Computed values

According to r²SCAN, an O atom (bonded to 2 In and 1 Ga at 1.82 to 2.24 Å) in low-density non-crystalline InGaZnO4 (mass density 4.75 g/cm³) (pristine, quenched model 3) (remark: such values missed their lab check; a learned potential made the glass; the sign means little, as η is near 1) has a ¹⁷O quadrupole coupling constant (C_Q) of 4.74 MHz and a η (EFG) of 0.92.